DFT results

| Compound | System | Theory | Shortest Cl-Co distance (adsorbate Cl, surface Co) [Å] | Largest Cl-Si bond length inside the adsorbate [Å] | d(Si–H) in the adsorbate [Å] |
|---|---|---|---|---|---|
| SiHCl3 adsorbed at Co/Si-terminated CoSi(100) with 1.3 nm⁻² of pre-adsorbed iPr-amd | 1.56 nm² cell, iPr-amd: N,N'-diisopropylacetamidinate | rev-vdW-DF2 | 2.45 | 2.08 | 1.48 |